First-principles data

We ran r2SCAN+rVV10 on a surface Ru atom (bonded to 9 Ru, and to C and Al of the adsorbate; 0.1 Å above the adsorbate-free surface's top heavy atom; one of 2 alike) beside the adsorbed product of the step AlMe3 → AlMe2* + Me* on bare (0001)-oriented ruthenium surface (coverage = 0.99/nm2) (remark: the product may have lower forms) and found that its minimum Ru–Ru bond length is 2.60 angstrom, its max. Ru-Ru bond distance is 2.86 angstrom, its interatomic distance of the Ru-C bond (substrate to adsorbate) is 2.18 angstrom and its interatomic distance of the Ru-Al bond (substrate to adsorbate) is 2.61 angstrom.